| Crystal | Case | Theory | Remark | Scissile F–F bond length in the transition-state geometry [angstrom] |
|---|---|---|---|---|
| H-covered Ge(110) with one adatom bound to each topmost Ge | etch step F2(g) → F (on a further Ge) + F (on a further H), with the surface's Ge-Ge and Ge-H parted, which frees HF, with the surface's Ge-Ge formed (the first reaction of F2 near the Ge-Ge back bond of (*Ge)(*GeH)GeF2; once the site has reacted with 1 HF), computational cell spanning 1.36 nm² in the surface plane | r²SCAN+rVV10 | the saddle may be that of another motion | 1.41 |